r2SCAN predicts that WTe3O12 (P-1) has a net magnetic moment μ of 0.00 Bohr magnetons per atom.
r2SCAN predicts that HfCuGe2 (P4/nmm) has a net magnetic moment μ of 0.00 Bohr magnetons per atom.
r2SCAN+U gives CoAs2O6 (P-31m) a net magnetic moment μ of 0.00 Bohr magnetons per atom.
r2SCAN+rVV10 gives Ce4Te3S4 (C2/m) (remark: the magnetic order is undecided) a net magnetic moment μ of 0.00 Bohr magnetons per atom.
HSE06 predicts that LiCr3O8 (Pnnm) has a net magnetic moment μ of 0.00 Bohr magnetons per atom.
r2SCAN predicts that Mn6FeSnN2 (Fm-3m) has a net magnetic moment μ of 2.23 Bohr magnetons per atom.
r2SCAN gives Mg3Pt5 (Cmmm) a net magnetic moment μ of 0.00 Bohr magnetons per atom.
r2SCAN gives In3Ga5O12 (Cm) a net magnetic moment μ of 0.00 Bohr magnetons per atom.
r2SCAN predicts that Hf3NbB4 (Amm2) has a net magnetic moment μ of 0.00 Bohr magnetons per atom.
r2SCAN+rVV10 predicts that BaGaF5 (P212121) has a net magnetic moment μ of 0.00 Bohr magnetons per atom.
r2SCAN+rVV10 predicts that Bi24CrSb7Te48 (Cm) (remark: the magnetic order is undecided) has a net magnetic moment μ of 0.04 Bohr magnetons per atom.
r2SCAN predicts that UReB3 (P63/mmc) (remark: the magnetic order is undecided) has a net magnetic moment μ of 0.00 Bohr magnetons per atom.
r2SCAN+rVV10 predicts that Rb3TlAu6Se5 (P31m) has a net magnetic moment μ of 0.00 Bohr magnetons per atom.
r2SCAN predicts that FeNbTe3 (P21/m) has a net magnetic moment μ of 0.00 Bohr magnetons per atom.
r2SCAN gives BaSnSb2 (I4/mcm) a net magnetic moment μ of 0.00 Bohr magnetons per atom.
HSEsol gives Ag16In8Al8Se31S (P1) a net magnetic moment μ of 0.00 Bohr magnetons per atom.